Simulation summary

GaP₂O₂N₃ [Pbam]
functional: r²SCAN
shear modulus: 129 GPa
Young's modulus: 324 GPa

Hf₃AlN₅ [P3̄1m]
functional: r²SCAN
shear modulus: 51 GPa
Young's modulus: 136 GPa